Simulation summary

We ran r2SCAN meta-GGA on Si: the Si(001) surface with 4 Cl added and 2 Si removed, structure d32b6b and found that its energy from the start is -0.68 eV.